Simulation summary

* rhombohedral RbFe4Ni3As2 (R-3m): r²SCAN largest atomic moment 2.96 μB, magnetisation 0.97 T, size of the spin polarisation at Fermi level 40 %, lead of parallel spins over the best other order 0.0 meV per magnetic atom